hexagonal Fe2 Ta1 [P6₃/mmc, No. 194] by revTPSS → spin moment of Ta 0.11 μB, spin moment of Fe 1.57 μB